| Compound | Space group | System | Functional | Remark | ΔEf [eV/atom] |
|---|---|---|---|---|---|
| Ga₂InBN₄ | P6̄m2, hexagonal | - | RPBE | doubtful: it includes the strain energy of another functional's geometry | 0.6 |
| CsInMoS₄ | F4̄3m, cubic | - | DFT (PBE) | doubtful: it includes the strain energy of another functional's geometry | -0.5 |
| Al5InN4As2 | Cm | - | PET-OMat-S (machine-learned potential) | - | -0.6 |
| MgCuBiBr | P4/mmm, tetragonal | - | PET-OMat-S (machine-learned potential) | - | -0.1 |
| Ti2ZrSe6 | - | sheet | r2SCAN meta-GGA | doubtful: it includes the strain energy of another functional's geometry | -1.3 |
| BiMnO₃ | R3, rhombohedral | - | DFT (PBE) | not the ground state | -1.4 |
| CdZnW₂O₈ | P2, monoclinic | - | DFT-LDA | - | -2.2 |
| Ba2TiRuO6 | P4/mmm | - | DFT (PBE) | - | -2.5 |